Simulation summary

| compound | symmetry | theory | theoretical band gap [eV] |
|---|---|---|---|
| NaP2ON3 | P1 | HSE | 6.3 |